Calculated properties

sapphire (alumina), Ca-Hf pair (Ca_Al–Hf_Al), charge -1, spin 1/2, about C3 symmetry, nucleus: Ca with 6 O at 2.09 to 2.29 Å, part of the defect, 2.83 Å from the atom with the most spin by PBEsol on HSE06 geometries -> CQ(⁴³Ca) -3.87 MHz, Voronoi spin population of the atom 0.078 electrons
cubic yttrium oxide, Ca-Hf pair (Ca_Y–Hf_Y), charge -1, spin 1/2, on the Y site with 6 O at a mean 2.28 Å and the Y site with 6 O at a mean 2.28 Å, about C1 symmetry, nucleus: Ca with 6 O at 2.35 to 2.46 Å, part of the defect, 5.4 Å from the atom with the most spin by r2SCAN on HSE06 geometries -> CQ(⁴³Ca) -4.21 MHz, Voronoi spin population of the atom 0.000 electrons
wurtzite gallium nitride, Ca-Si pair (Ca_Ga–Si_Ga), charge +1, spin 1/2, about C1 symmetry, nucleus: Ca with 4 N at 2.20 to 2.26 Å, part of the defect, 2.26 Å from the atom with the most spin by DD-PBE0 on HSE06 geometries -> CQ(⁴³Ca) -2.60 MHz, Voronoi spin population of the atom 0.041 electrons
2H-aluminum nitride, Ca-H pair (Ca_Al–Hᵢ), charge -1, spin 1/2, about Cs symmetry, nucleus: Ca with 4 N at 2.19 to 2.24 Å and 1 H at 2.27 Å, part of the defect, 2.27 Å from the atom with the most spin by DFT-HSE06 (remark: this charge is never the stable one) -> CQ(⁴³Ca) -0.88 MHz, η_EFG 0.37, Voronoi spin population of the atom 0.000 electrons, site-projected net spin of s character (PAW sphere) -0.001 electrons, atomic p spin population ρp (PAW sphere) -0.001 electrons, d-projected spin magnetization within the atom's PAW sphere 0.001 electrons
rutile tin dioxide (space group No. 136), Ca atom occupying a Sn lattice site (Ca_Sn), charge -1, spin 1/2, about Cs symmetry, nucleus: Ca with 6 O at 2.19 to 2.37 Å, part of the defect, 2.37 Å from the atom with the most spin by DD-PBE0 on HSE06 geometries -> CQ(⁴³Ca) -3.67 MHz, Voronoi spin population of the atom -0.003 electrons
monoclinic hafnium oxide (space group No. 14), Ca atom occupying a Hf lattice site (Ca_Hf), charge -1, spin 1/2, about C1 symmetry, nucleus: Ca with 7 O at 2.20 to 2.41 Å, part of the defect, 2.28 Å from the atom with the most spin by r2SCAN on HSE06 geometries (remark: this charge is never the stable one) -> CQ(⁴³Ca) -1.60 MHz, Voronoi spin population of the atom -0.003 electrons